Calculated properties

cesium copper tribromide [C222_1, orthorhombic], Ag replacing Cu, 1/8 substitution | rev-vdW-DF2 (remark: doubtful: it includes the strain energy of another functional's geometry) | substitution energy: 0.12 eV
Na5NpO6 [C2/m, monoclinic], K replacing Na (site 3 of 3), 1/15 substitution | MACE-MPA-0 (machine-learned potential) | substitution energy: 0.67 eV
In3Mg2Ni3 [P6_3/mcm, hexagonal], Cd replacing In, 1/12 substitution | r2SCAN meta-GGA | substitution energy: 0.54 eV
tungstenite (tungsten disulfide) [P6_3/mmc, hexagonal], Au replacing W, 1/8 substitution | MACE-MPA-0+D3(BJ) (machine-learned potential) | substitution energy: 5.09 eV